DFT results

## HfTiTe4 (space group P2/c)
HSE06+D3(BJ) results
remark: doubtful: it includes the strain energy of another functional's geometry
formation energy: -0.87 eV/atom

## Cu2Al3 (space group P-3m1)
HSE12 results
calculated band gap: 0.00 eV

## WPd₃Cu₂ (space group P4/mmm, #123), (001) plane strained biaxially by +1%
r2SCAN results
strain normal to the (001) plane: -1.590 %

## NaLiPb₂Cl₆ (space group R3, #146), lattice parameters set to NaLiSn₂Cl₆ values
LDA results
hole mass (harmonic mean over directions): 2.222 m_e